{"compound": "CuS2Y", "space_group": "P212121", "method": "DSH", "computed largest gap near E_F [eV]": 2.525, "computed energy of the lowest unoccupied state relative to the highest occupied state [eV]": 2.525}